Computed values

r2SCAN shifted to the HSE06 gap run on CsH2PO3Se in Cm finished: n(589 nm) at 33° from the a axis = 1.69, refractive index along the b axis at 589 nm = 1.71, refractive index at 589 nm at 19° to the c axis = 1.85
r2SCAN+U run on LiNiO2 in P21/c finished: closest Ni–O contact distance = 1.90 Å, closest Li–O contact distance = 2.02 Å